Simulation summary

At the DFT-HSE06 level, RbCoGaF6 (space group P-31c) shows a magnetic moment of 0.33 μB/atom.